Q: What does PBEsol give for TaAs (space group No. 187)?
A: The N(E) within ~0.2 eV of EF is 0.144 states/eV per atom, the Hill-averaged shear modulus GH is 114.5 GPa, the Young's modulus (Voigt–Reuss–Hill average) is 285.5 GPa, the single-crystal elastic constant C11 is 263.7 GPa, the single-crystal elastic constant C12 is 108.7 GPa and the single-crystal elastic constant C13 is 155.6 GPa.

Task: estimate the WC result for HfV3Si4 (space group No. 25) (+2% biaxial strain in the (100) plane).
Answer: N(E) within ~0.2 eV of EF 0.648 states/eV per atom

Task: estimate the PBEsol result for CuPt-ordered In2AsSb (space group R3m) (+0.5% biaxial strain in the (10-10) plane) (remark: doubtful).
Answer: N(E) within ~0.2 eV of EF 0.036 states/eV per atom

Q: What does LDA give for Sb2TiScO6 (space group No. 87) (at 12 GPa)?
A: The N(E) within ~0.2 eV of EF is 0.305 states/eV per atom.

Q: What does LDA give for ZrMoS4 (space group P-6m2) (remark: doubtful)?
A: The N(E) within ~0.2 eV of EF is 0.195 states/eV per atom.

Task: estimate the rev-vdW-DF2 result for ReSSe (space group No. 160) (on the lattice of HfSSe).
Answer: N(E) within ~0.2 eV of EF 0.553 states/eV per atom, ⟨vF⟩ 3.417 10⁵ m/s, Hill-averaged shear modulus GH 10.05 GPa, Young's modulus (Voigt–Reuss–Hill average) 25.74 GPa, single-crystal elastic constant C11 102.0 GPa and single-crystal elastic constant C12 75.77 GPa

Q: What does r²SCAN give for WVSeTe3 (space group No. 156) (+1.2% biaxial strain in the (0001) plane) (remark: doubtful)?
A: The N(E) within ~0.2 eV of EF is 0.080 states/eV per atom and the electron spin polarization in an energy window around EF is -8.47 %.

Task: estimate the PBE result for MoSiC2 (space group No. 156) (at 12 GPa).
Answer: N(E) within ~0.2 eV of EF 0.410 states/eV per atom

Q: What does r2SCAN+D3(BJ) give for VPtS4 (space group No. 10) (at 2 GPa)?
A: The N(E) within ~0.2 eV of EF is 0.441 states/eV per atom, the electron spin polarization in an energy window around EF is 60.59 % and the largest single-site spin moment (m_max) is 1.216 μB.

Task: estimate the r2SCAN+rVV10 result for ordered Ge0.5Si2Sn0.5C2 (space group No. 44).
Answer: N(E) within ~0.2 eV of EF 0.085 states/eV per atom

Q: What does WC give for Mg2CdSn2S5 (space group No. 139)?
A: The N(E) within ~0.2 eV of EF is 0.157 states/eV per atom.

Q: What does PBE give for ZrTiNbN3 (space group No. 107) (-1% biaxial strain in the (001) plane)?
A: The N(E) within ~0.2 eV of EF is 0.425 states/eV per atom, the strain-induced change in total energy is 4.603 meV atom⁻¹ and the average in-plane stress (tensile positive) is -6.843 GPa.